Calculated properties

Compound; Space group; Theory; Formation energy from the elements [eV atom⁻¹]
MgGe₂O₅; C2/c, no. 15; MACE-MPA-0 (machine-learned potential); -2.07
ordered CaPbTe₁.₅S₀.₅; I4/mmm, no. 139; MACE-MPA-0 (machine-learned potential); -1.07